DFT results

Compound, System, Method, Remark, Result
amorphous HfO2 surface bearing 6.7 OH groups per nm², "reaction [C6H6N]* + GaCl3 → Cl* + [C6H6N]GaCl2 at a full inhibitor layer of aniline (bound by aniline + OH* → C6H6N* + H2O; 4.2 per nm²), 1.19 nm² supercell, gas pressure 10 Pa", transition-state theory on optB88-vdW//r²SCAN+rVV10, not checked against measurements; in the adsorbed product the ligand only bridges to the surface; one patch of a glass that a learned potential made; with estimated vibrations, Arrhenius activation energy for desorption of the gaseous product at 250 °C 1.14 eV; log10 k in s⁻¹ for the product desorption step at 250 °C 8.7
"methylated amorphous SiO2 (a model of SiOCH), with 2.8 Si-CH3 and 1.4 OH per nm²", "reaction O-H* + Ni(dmap)2 → O-Ni(dmap)* + Hdmap (Ni(dmap)2 = bis(1-dimethylamino-2-propoxo)nickel), 1.45 nm² cell, gas at 10 Pa", transition-state theory on r²SCAN+rVV10, not checked against measurements; one patch of a glass that a learned potential made; the slab may have a lower form, Arrhenius activation energy for desorption of the gaseous product at 250 °C 1.24 eV; log10 of the product desorption prefactor in s⁻¹ (250 °C) 19.4; log10 k in s⁻¹ for the product desorption step at 250 °C 7.4